First-principles data

VBC in P$\bar{6}$m2, (11$\bar{2}$0) biaxial strain, ε$_{∥}$ = +2.4%, ε$_{⊥}$ = 0 / RPBE / electronic density of states near the Fermi level (within about 0.2 eV): 0.630 states/eV per atom / Fermi velocity averaged over the Fermi surface: 4.028 10⁵ m/s
ordered Zr$_{0.25}$Ti$_{0.75}$Si in Pm, -2.4% strain applied along the [100] axis / PBEsol / electronic density of states near the Fermi level (within about 0.2 eV): 0.285 states/eV per atom / energy difference ΔE with respect to the unstrained lattice: 7.840 meV per atom / uniaxial tensile stress (negative in compression): -6.910 GPa